Computed values

Ta5Se8 in C2/m by r²SCAN+rVV10 => net magnetic moment μ 0.00 Bohr magnetons per atom
orthorhombic Ti2GeO6 in Pbcn by r²SCAN => formation enthalpy -2.80 eV/atom
CaPtIr2O6 in C2/m, temperature: 300 by Boltzmann equation in PET-MAD, on a structure that the potential relaxed and DFT didn't => Tr(κL)/3 at 300 K (BTE, ML interatomic potential) 19.73 W/m·K, κph at 300 K along the most thermally conductive direction, from the BTE using a machine learning potential (MLP) 29.92 W/m·K, κL along the lowest-κ direction at 300 K (MLIP, BTE) 3.84 W/m·K, highest-to-lowest directional ratio of lattice thermal conductivity κl at 300 K obtained by solving the BTE with a machine learning potential (MLP) 7.79, Tr(κL)/3 of the isotope-pure crystal at 300 K from the phonon Boltzmann equation with an ML interatomic potential 19.98 W/m·K, avg. phonon linewidth/frequency (300 K, BTE, ML potential) 0.70 %
C14 ScMn2, spin polarisation off by r²SCAN => ρ_calc 6.29 g/cc, cohesive energy 3.29 eV/atom, electronic density of states at the Fermi level N(EF) 1.056 per eV per atom
Ni3In2SbO8 in R-3m by r²SCAN => K0 162 GPa
tetragonal HfBeSi in I41md by r²SCAN+rVV10 => formation enthalpy -0.69 eV/atom
tetragonal scandium oxyiodide in I4/m by r²SCAN+rVV10 => volume 22.2 A^3/atom
tetragonal Y3Pd7Au2 in I4/mmm by r²SCAN => volume 17.6 A^3/atom
cubic LiBaIrF6 in F-43m by r²SCAN => formation enthalpy -2.81 eV/atom
hexagonal Sc3Si5 in P-62m by r²SCAN => volume 16.7 A^3/atom
orthorhombic CsMgZnBiSe in C2221, donors: 10, acceptors: 10, bias: 0.3 by Kwant, on bands from HSE06 with spin-orbit coupling => tunnelling current density under 0.3 V reverse bias 4.3 log₁₀ of A/cm², zero-bias tunnelling resistance-area product R0A -3.9 log₁₀ of Ω cm², peak forward tunneling current density 2.2 log₁₀ of A/cm²
orthorhombic PdRe2O8 in C2221 by G0W0@r²SCAN, before the exciton => one-shot GW bandgap before subtracting the exciton binding energy 3.26 eV